Formula & System & Method & Remark & Result \\
\hline
an N vacancy near the interface of SiO2 on the polar faces of GaN & 0.7 Å into the GaN from interface 2, the N face, (000-1), of GaN against SiO2, at a site bonded to 3 Ga + 1 Si & HISS & one site in one model; the defect moves or rebonds away from this site; includes a wider rearrangement of the stack; the same calculation in HSE06 missed its lab check & transition level above valence band of GaN (+3/+1) 1.56 eV \\
an N vacancy near the interface of Al2SiO5 on GaN(0001) & 1.5 Å into the GaN from interface 1, the Ga face, (0001), of GaN against Al2SiO5, at a site bonded to 4 Ga & TASK & one site in one model; a metastable level in HSE06; the defect moves or rebonds away from this site; includes a wider rearrangement of the stack; not converged with the cell's size; the same calculation in HSE06 missed its lab check & transition level above valence band of GaN (+3/+2) 2.18 eV; transition level above valence band of GaN (+2/+1) 2.05 eV \\
interstitial H near the interface of Si$_{3}$N$_{4}$ on the polar faces of GaN & in the amorphous Si$_{3}$N$_{4}$ layer adjoining the N face of GaN, (000-1), 4.7 Å away from interface 2, the +1 charge state binding to 1 N, the -1 state to 1 Si & TASK & one site in one model; the same calculation in HSE06 missed its lab check & transition level above valence band of GaN (+1/-1) 2.73 eV \\
V_N + F near the Al$_{2}$O$_{3}$/GaN(0001) interface & 4.1 Å deep in GaN, interface 1, Ga-face (0001) GaN/Al$_{2}$O$_{3}$ & HSE06 hybrid DFT & one site in one model; a metastable level; this method missed its lab check & transition level above valence band of GaN (+2/+1) 2.76 eV; transition level above valence band of GaN (+1/0) 2.40 eV \\
a Ga vacancy near the interface of pseudomorphic Al0.5Ga0.5N on GaN(0001) & 1.6 Å into the Al0.5Ga0.5N from interface 1, the Ga face, (0001), of GaN against Al0.5Ga0.5N, at a site bonded to 4 N & TASK & one site in one model; one charge is only metastable; a broken-symmetry spin state; the same calculation in HSE06 missed its lab check & transition level above valence band of GaN (+1/0) -0.04 eV \\